Crystal	System	Method	Remark	Result
amorphous InGaZnO4 of low density (5.24 g/cm³)	In atom (with a share of the trapped electrons; neighbours O at 2.11, 2.15 and 2.17 Å; nearest metal Ga at 2.61 Å; 3.44 Å from the defect) at an O vacancy holding one H (charge -1; as H on metal; the missing O was bonded to 2 Ga and 1 Zn; nearest metals Ga at 1.7 Å, Ga at 1.8 Å, Zn at 3.1 Å, Zn at 3.3 Å and In at 3.4 Å)	HSE06 on r²SCAN geometries	such values missed their lab check, which had only other elements; a learned potential made the glass; metals trap two of the electrons, and in HSE06 such forms are almost never as stable as charge +1; the sign means little, as η is near 1	nuclear quadrupole interaction constant C_Q(¹¹⁵In) 276 MHz; asymmetry parameter of the nuclear quadrupole interaction 0.88
amorphous indium gallium zinc oxide with an atomic ratio of In:Ga:Zn = 4:2:3	In atom (bonded to 6 O; to 5 O without the defect; 3.20 Å from the defect) at interstitial H (charge -1; as H on metal; nearest metals Zn at 1.7 Å, Zn at 1.8 Å, In at 2.4 Å, In at 3.2 Å and Ga at 3.2 Å)	DFT (r2SCAN)	such values missed their lab check, which had only other elements; a learned potential made the glass; usually not the lowest form at this charge; includes a lasting rearrangement of the glass	nuclear quadrupole interaction constant C_Q(¹¹⁵In) -221 MHz; asymmetry parameter of the nuclear quadrupole interaction 0.34
amorphous In-Ga-Zn oxide (In:Ga:Zn = 3:1:2)	In atom (bonded to 6 O; to 5 O without the defect; 3.74 Å from the defect) at an O vacancy (charge 0; the missing O was bonded to 3 In and 1 Zn; nearest metals Zn at 1.6 Å, In at 1.9 Å, In at 2.5 Å, In at 2.9 Å and In at 3.1 Å)	LAK on r²SCAN geometries	such values missed their lab check, which had only other elements; a learned potential made the glass; it may ionize in a larger cell	nuclear quadrupole interaction constant C_Q(¹¹⁵In) -317 MHz
amorphous In-Ga-Zn oxide (In:Ga:Zn = 4:1:1)	In atom (bonded to 5 O; 3.91 Å from the defect) at an O vacancy (charge 0; the missing O was bonded to 2 In and 2 Ga; nearest metals Ga at 1.5 Å, Ga at 1.7 Å, In at 2.3 Å, In at 2.4 Å and Ga at 3.4 Å)	DFT (r2SCAN)	such values missed their lab check, which had only other elements; a learned potential made the glass; the structure isn't a minimum in HSE06	nuclear quadrupole interaction constant C_Q(¹¹⁵In) -238 MHz; asymmetry parameter of the nuclear quadrupole interaction 0.51
amorphous indium gallium zinc oxide with an atomic ratio of In:Ga:Zn = 2:1:1	In atom (with a share of the trapped electrons; neighbours O at 2.11, 2.11, 2.35 and 2.43 Å; nearest metal Ga at 2.74 Å; 2.82 Å from the defect) at interstitial H (charge -1; as a hydroxyl; nearest metals In at 2.5 Å, In at 2.7 Å, Zn at 2.7 Å, In at 2.8 Å and Ga at 3.0 Å)	LAK on r²SCAN geometries	such values missed their lab check, which had only other elements; a learned potential made the glass; metals trap two of the electrons, and in HSE06 such forms are almost never as stable as charge +1; includes a lasting rearrangement of the glass	nuclear quadrupole interaction constant C_Q(¹¹⁵In) -379 MHz; asymmetry parameter of the nuclear quadrupole interaction 0.56
amorphous In-Zn oxide (In:Zn = 2:1)	In atom (bonded to 6 O at 2.16 to 2.37 Å), defect-free, quenched sample 1	HSE06 on r²SCAN geometries	such values missed their lab check, which had only other elements; a learned potential made the glass	nuclear quadrupole interaction constant C_Q(¹¹⁵In) 202 MHz
amorphous indium gallium zinc oxide with an atomic ratio of In:Ga:Zn = 2:1:2	In atom (bonded to 4 O; to 5 O without the defect; 3.64 Å from the defect) at interstitial H (charge -1; as H on metal; nearest metals In at 1.8 Å, Zn at 1.8 Å, In at 3.0 Å, Zn at 3.1 Å and Zn at 3.2 Å)	HSE06 on r²SCAN geometries	such values missed their lab check, which had only other elements; a learned potential made the glass; usually not the lowest form at this charge	nuclear quadrupole interaction constant C_Q(¹¹⁵In) 207 MHz
amorphous In-Zn oxide (In:Zn = 1:1)	In atom (bonded to 6 O; 3.95 Å from the defect) at an O vacancy (charge 0; the missing O was bonded to 1 In and 3 Zn; nearest metals In at 1.5 Å, Zn at 1.7 Å, Zn at 2.4 Å, Zn at 2.4 Å and In at 3.4 Å)	DFT (r2SCAN)	such values missed their lab check, which had only other elements; a learned potential made the glass	nuclear quadrupole interaction constant C_Q(¹¹⁵In) 109 MHz; asymmetry parameter of the nuclear quadrupole interaction 0.82
amorphous indium gallium zinc oxide with an atomic ratio of In:Ga:Zn = 1:3:2	In atom (bonded to 5 O; to 6 O without the defect; 2.47 Å from the defect) at an O vacancy (charge 0; the missing O was bonded to 1 In, 1 Ga and 1 Zn; nearest metals Zn at 1.5 Å, Ga at 1.6 Å, In at 2.5 Å, Ga at 3.1 Å and Ga at 3.1 Å)	DFT (r2SCAN)	such values missed their lab check, which had only other elements; a learned potential made the glass	nuclear quadrupole interaction constant C_Q(¹¹⁵In) -180 MHz; asymmetry parameter of the nuclear quadrupole interaction 0.21
a-InGaO (In:Ga = 1:5)	In atom (bonded to 6 O; 2.98 Å from the defect) at interstitial H (charge +1; as a hydroxyl; nearest metals Ga at 2.4 Å, Ga at 2.5 Å, In at 2.5 Å, Ga at 2.8 Å and Ga at 2.9 Å)	DFT (r2SCAN)	such values missed their lab check, which had only other elements; a learned potential made the glass	nuclear quadrupole interaction constant C_Q(¹¹⁵In) 277 MHz; asymmetry parameter of the nuclear quadrupole interaction 0.68
amorphous indium gallium zinc oxide with an atomic ratio of In:Ga:Zn = 3:1:1	In atom (bonded to 6 O at 2.13 to 2.61 Å), defect-free, quenched sample 4	DFT (r2SCAN)	such values missed their lab check, which had only other elements; a learned potential made the glass	nuclear quadrupole interaction constant C_Q(¹¹⁵In) 231 MHz; asymmetry parameter of the nuclear quadrupole interaction 0.82
a-InGaO (In:Ga = 3:1)	In atom (bonded to 6 O at 2.10 to 2.30 Å), defect-free, quenched sample 4	r²SCAN with semicore states	such values missed their lab check, which had only other elements; a learned potential made the glass; the sign means little, as η is near 1	nuclear quadrupole interaction constant C_Q(¹¹⁵In) 213 MHz
amorphous indium gallium zinc oxide with an atomic ratio of In:Ga:Zn = 2:2:1	In atom (bonded to 6 O; 3.41 Å from the defect) at interstitial H (charge +1; as a hydroxyl; nearest metals Ga at 2.3 Å, Ga at 2.5 Å, Ga at 2.5 Å, In at 2.6 Å and Zn at 3.0 Å)	DFT (r2SCAN)	such values missed their lab check, which had only other elements; a learned potential made the glass	nuclear quadrupole interaction constant C_Q(¹¹⁵In) 156 MHz; asymmetry parameter of the nuclear quadrupole interaction 0.32
amorphous In2O3	In atom (bonded to 6 O at 2.11 to 2.36 Å), defect-free, quenched sample 2	LAK on r²SCAN geometries	such values missed their lab check, which had only other elements; a learned potential made the glass	nuclear quadrupole interaction constant C_Q(¹¹⁵In) -144 MHz